LiBiTiSnO6 in R3 (+2.25% uniaxial strain along [11-20], other dimensions held) was studied in DFT-r2SCAN, where its strain energy equals 3.633 meV atom⁻¹ and its longitudinal stress in uniaxial tension (+) or compression (−) equals 4.006 GPa. Within EAM (force field), TiMoCoAl intermetallic in Pmmm (-3% biaxial strain in the (010) plane) (remark: doubtful: it relaxed to a cell whose proportions differ from the given one's by over 8%) is found to have a strain energy of 20.45 meV atom⁻¹ and a mean in-plane stress (negative in compression) of -7.456 GPa. CuAu-ordered GaAlN2 in P-4m2 (+3% shear strain between [110] and [001]) was studied in WC, where its strain energy equals 4.940 meV atom⁻¹ and its τ equals 4.785 GPa. half-Heusler yttrium platinum bismuth (-1.5% biaxial strain in the (111) plane) was studied in PET-OMat-S (machine-learned potential), where its strain energy equals 5.825 meV atom⁻¹ and its mean in-plane stress (negative in compression) equals -2.523 GPa. TaNbP<sub>2</sub> (tantalum niobium phosphide) in Imm2 (+2.4% biaxial strain in the (010) plane) was studied in DFT-PBE, where its strain energy equals 17.22 meV atom⁻¹ and its mean in-plane stress (negative in compression) equals 7.039 GPa. Si<sub>2</sub>CN<sub>4</sub> in Aea2 (+1.2% biaxial strain in the (001) plane) was studied in DFT-PBEsol, where its strain energy equals 4.398 meV atom⁻¹ and its mean in-plane stress (negative in compression) equals 4.824 GPa. MgZn<sub>2</sub>O<sub>3</sub> (magnesium zinc oxide) in I-4m2 (+2.4% biaxial strain in the (001) plane, other dimensions held) was studied in vdW-DF-C09, where its strain energy equals 11.72 meV atom⁻¹ and its mean in-plane stress (negative in compression) equals 6.183 GPa. Within PBE+D3(BJ), TaWMo<sub>2</sub>Se<sub>8</sub> (tantalum tungsten molybdenum selenide) in Pmm2 (+1.12% shear strain between [100] and [001]) is found to have a strain energy of 0.556 meV atom⁻¹ and a τ of 0.781 GPa. Within DFT-PBEsol, sodium nitrite in Imm2 (-1.6% uniaxial strain along [001]) is found to have a strain energy of 0.912 meV atom⁻¹ and a longitudinal stress in uniaxial tension (+) or compression (−) of -1.070 GPa. Within rigid-ion Morse (force field), BST 50/50 in Amm2 (+1% biaxial strain in the (010) plane, other dimensions held) (remark: doubtful) is found to have a strain energy of 3.049 meV atom⁻¹ and a mean in-plane stress (negative in compression) of 3.826 GPa. Within TPSS, Ba<sub>2</sub>ZrPbO<sub>6</sub> (barium zirconium lead oxide) in Fm-3m (+2% biaxial strain in the (111) plane) is found to have a strain energy of 9.094 meV atom⁻¹ and a mean in-plane stress (negative in compression) of 4.832 GPa. SrAl<sub>2</sub>HfO<sub>6</sub> (strontium aluminum hafnium oxide) in Imm2 (-4.5% uniaxial strain along [100]) was studied in SevenNet-0+D3(BJ) (machine-learned potential), where its strain energy equals 17.77 meV atom⁻¹ and its longitudinal stress in uniaxial tension (+) or compression (−) equals -12.61 GPa. In2GaAs2Sb in Imm2 (-0.75% biaxial strain in the (001) plane) was studied in DFT-PBE, where its strain energy equals 0.788 meV atom⁻¹ and its mean in-plane stress (negative in compression) equals -0.546 GPa. MgZnO2 in Pmma (+2% biaxial strain in the (100) plane) was studied in MACE-MPA-0+D3(BJ) (machine-learned potential), where its strain energy equals 6.833 meV atom⁻¹ and its mean in-plane stress (negative in compression) equals 4.529 GPa. SnSi<sub>3</sub>C<sub>4</sub> in P-43m (+1% uniaxial strain along [111], other dimensions held) was studied in DFT (LDA), where its strain energy equals 1.677 meV atom⁻¹ and its longitudinal stress in uniaxial tension (+) or compression (−) equals 4.753 GPa. WMoO<sub>6</sub> (tungsten molybdenum oxide) in Pmm2 (+0.5% biaxial strain in the (010) plane) was studied in PET-OMat-S (machine-learned potential), where its strain energy equals 0.791 meV atom⁻¹ and its mean in-plane stress (negative in compression) equals 1.801 GPa. cubic LaAlO3 in Pm-3m (-3% biaxial strain in the (110) plane) was studied in DFT-PBEsol, where its strain energy equals 30.49 meV atom⁻¹ and its mean in-plane stress (negative in compression) equals -15.68 GPa. Within PW91, a sheet of MoTe2 (+3% biaxial strain in its plane) is found to have a strain energy of 19.43 meV atom⁻¹ and an average in-plane stress (tensile positive) of 2.748 N/m. Within DFT-r2SCAN, YScInN<sub>3</sub> (yttrium scandium indium nitride) in C2/m (+2.25% shear strain between [010] and [001]) is found to have a strain energy of 2.751 meV atom⁻¹ and a τ of 3.018 GPa. 4H-germanium in P6<sub>3</sub>/mmc (-3% biaxial strain in the (0001) plane) was studied in Tersoff (force field), where its strain energy equals 24.75 meV atom⁻¹ and its mean in-plane stress (negative in compression) equals -6.101 GPa. Hf<sub>3</sub>V<sub>2</sub>N<sub>5</sub> (hafnium vanadium nitride) in R-3m (+2% uniaxial strain along [0001]) was studied in DFT-PBE, where its strain energy equals 2.658 meV atom⁻¹ and its longitudinal stress in uniaxial tension (+) or compression (−) equals 4.738 GPa. BaAg<sub>2</sub>Pb intermetallic in R-3m (-3% uniaxial strain along [0001], other dimensions held) was studied in DFT-PBEsol (remark: doubtful), where its strain energy equals 3.614 meV atom⁻¹. Within DFT-PBEsol, Cu<sub>3</sub>Ni<sub>3</sub>In<sub>2</sub>Sb<sub>2</sub> (copper nickel indium antimonide) in Pmm2 (-1.2% biaxial strain in the (001) plane) is found to have a strain energy of 2.599 meV atom⁻¹ and a mean in-plane stress (negative in compression) of -2.007 GPa. Within PET-OMat-S (machine-learned potential), a 2D sheet of Ge<sub>2</sub>MoCrTe<sub>6</sub> (+0.5% uniaxial strain in its plane, at right angles to a shortest lattice vector) is found to have a strain energy of 0.138 meV atom⁻¹ and a uniaxial stress (tension positive) of 0.226 N/m. Within DFT-PBEsol, a 2D sheet of WMoS<sub>4</sub> (tungsten molybdenum sulfide) (+1% uniaxial strain in its plane, at right angles to a shortest lattice vector) is found to have a strain energy of 1.134 meV atom⁻¹ and a uniaxial stress (tension positive) of 1.367 N/m. Within EAM (force field), W<sub>3</sub>Ag<sub>2</sub> intermetallic in Fmmm (-1.2% biaxial strain in the (100) plane) is found to have a strain energy of 4.191 meV atom⁻¹ and a mean in-plane stress (negative in compression) of -3.367 GPa. Within MEAM (force field), Fe<sub>2</sub>Ni intermetallic in P-3m1 (+1.5% biaxial strain in the (10-10) plane) is found to have a strain energy of 4.224 meV atom⁻¹ and a mean in-plane stress (negative in compression) of 3.844 GPa. Within PET-MAD-S 1.6+D3(BJ) (machine-learned potential), Janus SnSSe in P3m1 (+0.75% biaxial strain in the (0001) plane) is found to have a strain energy of 1.236 meV atom⁻¹ and a mean in-plane stress (negative in compression) of 1.072 GPa. Within DFT-PBEsol, MgCdSn<sub>2</sub>O<sub>6</sub> (magnesium cadmium tin oxide) in Pmn2<sub>1</sub> (+1.5% biaxial strain in the (001) plane) is found to have a strain energy of 4.397 meV atom⁻¹ and a mean in-plane stress (negative in compression) of 4.192 GPa. Within PET-OMat-S (machine-learned potential), In<sub>2</sub>GaN<sub>3</sub> (indium gallium nitride) in Pm (+2.4% uniaxial strain along [010], other dimensions held) is found to have a strain energy of 5.990 meV atom⁻¹ and a longitudinal stress in uniaxial tension (+) or compression (−) of 5.356 GPa. Li2TaNbO6 in C2 (+0.5% uniaxial strain along [010]) was studied in SevenNet-l3i5+D3(BJ) (machine-learned potential), where its strain energy equals 0.146 meV atom⁻¹ and its longitudinal stress in uniaxial tension (+) or compression (−) equals 0.771 GPa. Co<sub>5</sub>Cu intermetallic in P-3m1 (-1.6% biaxial strain in the (0001) plane) was studied in MEAM (force field), where its strain energy equals 6.645 meV atom⁻¹ and its mean in-plane stress (negative in compression) equals -6.128 GPa.